Q: What does r²SCAN give for Rb3KZn2F9 (space group P-3m1)?
A: The mean Bader charge on rubidium atoms is 0.91 e, the mean Bader charge on potassium atoms is 0.88 e, the mean Bader charge on zinc atoms is 1.62 e and the mean Bader charge on fluorine atoms is -0.76 e.

Q: What does r2SCAN+rVV10 give for NbPdTe2 (space group P2_1/c)?
A: The resistivity–mean free path product along the worst axis is 122 ×10⁻¹⁶ Ω m².